DFT results

CdGa2Se2Te2 (P1), neutral Ga vacancy (site 2 of 2), 35-atom cell by DFT-HSE06 → calculated HOMO-LUMO energy gap ΔEHL 0.630 eV, net μ_spin per cell 1 Bohr magnetons, maximum local spin moment 0.351 Bohr magnetons